Compound & Space group & System & Method & Remark & Seebeck coefficient at 900 K (doping 1e+18 per cm³) [μV/K] & Seebeck coefficient at 900 K (doping 1e+19 per cm³) [μV/K] & Seebeck coefficient at 900 K (doping 1e+20 per cm³) [μV/K] & Seebeck coefficient at 900 K (doping 1e+21 per cm³) [μV/K] \\
\hline
orthorhombic Cu$_{2}$HgSiSe$_{2}$S$_{2}$ & Fmm2, orthorhombic & mobile holes (h⁺) & r2SCAN + spin-orbit coupling & The undoped crystal's own electrons and holes change the coefficient by 10 μV/K or more up to 10¹⁸ per cm³ at 600 K and up to 10¹⁹ at 900 K, and the second set's often at heavier doping and lower temperature too. Those values, of which some even have their sign reversed, hang on the gap, and on giving electrons and holes the same relaxation time. r2SCAN usually makes a gap too narrow. HSE06 gives these bands a gap of 1.30 eV & -179 & 265 & 400 & 216 \\